compound  space group  system  theory  remark  density of states within about 0.2 eV of the Fermi level [states/eV per atom]
Pt2Au3Ag2  C2/m  (100) surface, 9.5 Å film  HSE06 hybrid DFT  -  0.281
Sc3ZnAl2  P4/mmm  (110) surface, 9.3 Å film  DFT-LDA  -  0.742
Ta₂RuN₃  No. 189  -  optB88-vdW  -  0.445
Ti2Al  P63/mmc  -  HSE12s  -  0.781
LaRh₂Si₂N  No. 139  (100) face, 6.0 Å film  WC  -  0.589
Mg₂IrZn₂  No. 15  (110) face, 8.5 Å film  r2SCAN meta-GGA  -  0.360
Sr₂Cu  No. 12  -  vdW-DF3-opt2  -  0.760
CaCo₂BP  No. 107  (100) face, 3.6 Å film  HSE12s  -  0.376
Mo2GaC  R3m  (11-20) surface, 4.5 Å film  HSE12  -  0.263
ZrAuZn2  Fm-3m  (110) surface, 4.5 Å film  optB88-vdW  doubtful  0.730
RuZnO₄  No. 13  (001) face, 10.0 Å film  optPBE-vdW  -  0.582
BaPd₂Au  No. 166  (101̄0) face, 5.3 Å film  optB88-vdW  -  0.448